Calculated properties

At the SCAN level, KGaSiS4 [I-4] shows a calculated band gap of 3.5 eV. At the PBEsol+DMFT level, CrCuNi2 [F222] shows a maximum dynamically screened moment of a d shell in the paramagnetic state of 3.152 Bohr magnetons and a max. d-shell μ_inst of 3.506 Bohr magnetons. At the MACE-MPA-0 (machine-learned potential) level, Sc₂AsSb [P4/mmm] (ordered, space group P2/m, 67% unlike pairs) shows a mean atomic volume of 23 Å³ per atom. According to DD-RSH-CAM, Ga₂Al₄P₅As [P3m1] has a strong-absorption onset (α = 10 μm⁻¹) of 3.722 eV, a reflectance R at λ = 589 nm of 24.74 %, a n(589 nm) of 2.979, an Im(ñ) at 589 nm of 0.000, a n(193 nm) of 2.340 and an Im(ñ) at 193 nm of 2.902. As measured, unstrained YScO3 (perovskite, Pnma) has a density of 4.931 g/cm³ (from unit-cell volume). At the DFT (r2SCAN) level, orthorhombic perovskite YScO₃ (uniaxially strained by +0.5% along [100]) shows a lattice constant a of 5.752 Å, a unit-cell parameter b of 7.910 Å, a c of 5.422 Å, a D_calc of 4.896 g cm⁻³, a mean nearest-neighbor separation of 2.122 Å and a minimum distance from Sc to its nearest neighbors of 2.087 Å. At the PET-OMAD-S+D3(BJ) (machine-learned potential) level, LiCuIn₂Se₂S₂ [C2] (remark: without LO-TO splitting) shows a highest Γ-point phonon frequency of 429 cm-1. At the DFT-PBEsol level, Ti₃IrCo₂ [P3̄m1] (uniaxially strained by +1% along [11̄00]) shows a mean atomic volume of 13 Å³ per atom. At the DFT-PBEsol level, CdMg5S6 [P3m1] shows a mean atomic volume of 23 Å³ per atom.